Calculated properties

hexagonal Rh₂Al₅ (P6₃/mmc) / r2SCAN / ΔHf: -0.8 eV/atom
orthorhombic Fe₂CoAl (Immm) / r2SCAN / ΔHf: -0.2 eV/atom
CrAu4 (I4/m) / r2SCAN / ΔHf: -0.1 eV/atom
rhombohedral YAgO₂ (R3̄m) / r2SCAN / ΔHf: -2.5 eV/atom